Simulation summary

1. Si(100)-(2×1) with two Cl atoms per dimer, one at each end, surface Cl atom (bonded to Ti of the adsorbate; 2.8 Å above the adsorbate-free surface's top heavy atom) beside reacted TiI4 (split into ClI3Ti (with Cl from the slab, with no bond to the surface) and I (on Si)), θ = 0.85 nm⁻²: r2SCAN+rVV10 (remark: other products may be lower) chlorine–titanium bond distance to the adsorbate 2.18 Å